{"compound": "Ba5SnS6", "space_group": "C2/m", "system": "(010) surface, 19.9 Å film", "method": "r²SCAN", "VBM depth below vacuum [eV]": 3.12}
{"compound": "(001)-oriented orthorhombic ScAsSe surface", "space_group": "Pnma", "system": "18.1 Å thin film", "method": "PBEsol", "VBM depth below vacuum [eV]": 4.44}
{"compound": "(010)-oriented monoclinic MgCdSeTe surface", "space_group": "Cc", "system": "13.2 Å thin film", "method": "HSE06", "VBM depth below vacuum [eV]": 6.30}
{"compound": "(11-20)-oriented trigonal Ga₃BN₃P surface", "space_group": "P3m1", "system": "4.8 Å thin film", "method": "vdW-DF2", "VBM depth below vacuum [eV]": 5.79}